DFT results

Sn₄Si₅Ge (Imm2, no. 44) by optB88-vdW -> density of electronic states g(E) within roughly 0.4 eV on either side of the Fermi level 0.089 states/eV per atom, mixing enthalpy with respect to Imm2 Sn₂Si₃ and Imm2 Sn₂Ge₃ 7.062 meV per atom